Calculated properties

CoWP (cobalt tungsten phosphide) [Pnma, #62], (001) surface, 13.5 Å film
functional: r2SCAN+SOC
density of states within about 0.2 eV of the Fermi level: 0.624 states/eV per atom

Ni2InSb (nickel indium antimonide) [Pmn21, #31], (100) surface, 3.8 Å film
functional: DFT (PBEsol)
density of states within about 0.2 eV of the Fermi level: 0.729 states/eV per atom

CSi2 [C2/m, #12], (010) surface, 4.8 Å film
functional: DFT (PBE)
density of states within about 0.2 eV of the Fermi level: 0.377 states/eV per atom

NiAs-type nickel(II) sulfide, (10-10) surface, 11.8 Å film
functional: DFT (LDA)
density of states within about 0.2 eV of the Fermi level: 0.698 states/eV per atom